Calculated properties

With HSE06 hybrid DFT, we obtain for the (100) surface of Fe2Co3Ni2 in C2/m (7.7 Å film) (remark: doubtful) a WF of 3.84 eV.
With r2SCAN meta-GGA, we obtain for BaZnSn2(001) surface in Cmcm (9.5-Å-thick slab) a WF of 3.54 eV.